Computed values

According to DFT (r2SCAN), BaScSi (P4/nmm) has a net magnetic moment μ of 0.26 μ_B/atom.